{"compound": "gaseous Ni(CH3NC(CH2)NCH3)(Me-amd)", "system": "Me-amd: N,N'-dimethylacetamidinate", "method": "ωB97M-V//ωB97X-D3(BJ)", "energy of the quartet relative to the doublet [kJ/mol]": 16.7}
{"compound": "gaseous Rh(N(CH3)2)F5", "method": "ωB97M-V//ωB97X-D3(BJ)", "remark": "spin-contaminated", "energy of the quartet relative to the doublet [kJ/mol]": 20.3}
{"compound": "gaseous CoCl2(CO)3", "method": "ωB97M-V//ωB97X-D3(BJ)", "energy of the quartet relative to the doublet [kJ/mol]": 11.1}